First-principles data

Crystal, Symmetry, Case, Functional, Lattice volume expansion due to a single nitrogen interstitial [Å3], Total magnetic moment of the cell with one extra N atom relative to the pristine cell [Bohr magnetons]
orthorhombic Ta3W, #71, N interstitial defect, r²SCAN, 5.9, 0.00
Hg2BeTe3, Cmc21, interstitial N, r²SCAN+rVV10, 10.1, 0.00